1. In-Ga-Zn oxide (amorphous, 1:4:1 metal atomic ratio), Ga atom (bonded to 4 O; 3.48 Å from the defect) at an O vacancy (charge 0; the missing O was bonded to 1 In and 2 Ga; nearest metals Ga at 1.8 Å, In at 1.8 Å, Ga at 2.6 Å, Ga at 3.3 Å and Ga at 3.3 Å): r2SCAN meta-GGA (remark: such values missed their lab check; a learned potential made the glass) ⁷¹Ga quadrupolar coupling constant C_Q 14.0 MHz, asymmetry parameter η of the electric field gradient tensor 0.57
2. amorphous InGaO_x (In/Ga = 1/2), Ga atom (neighbours O at 1.83, 1.89 and 1.90 Å; H at 1.57 Å; nearest metal Ga at 3.12 Å; 1.57 Å from the defect) at interstitial H (charge -1; as H on metal; nearest metals Ga at 1.6 Å, Ga at 2.2 Å, Ga at 2.6 Å, In at 2.8 Å and Ga at 3.1 Å): LAK on r2SCAN geometries (remark: such values missed their lab check; a learned potential made the glass; usually not the lowest form at this charge) ⁷¹Ga quadrupolar coupling constant C_Q 18.6 MHz, asymmetry parameter η of the electric field gradient tensor 0.13
3. amorphous Ga2O3, Ga atom (bonded to 4 O; 3.58 Å from the defect) at an O vacancy (charge +2; the missing O was bonded to 3 Ga; nearest metals Ga at 2.1 Å, Ga at 2.2 Å, Ga at 3.0 Å, Ga at 3.1 Å and Ga at 3.3 Å): r2SCAN meta-GGA (remark: such values missed their lab check; a learned potential made the glass) ⁷¹Ga quadrupolar coupling constant C_Q 19.8 MHz, asymmetry parameter η of the electric field gradient tensor 0.56
4. amorphous InGaO_x (In/Ga = 1/1), Ga atom (bonded to 4 O; 3.39 Å from the defect) at an O vacancy (charge +2; the missing O was bonded to 3 In and 1 Ga; nearest metals In at 2.1 Å, Ga at 2.2 Å, In at 2.3 Å, In at 2.6 Å and Ga at 3.4 Å): HSE06 on r2SCAN geometries (remark: such values missed their lab check; a learned potential made the glass; the sign means little, as η is near 1) ⁷¹Ga quadrupolar coupling constant C_Q 21.2 MHz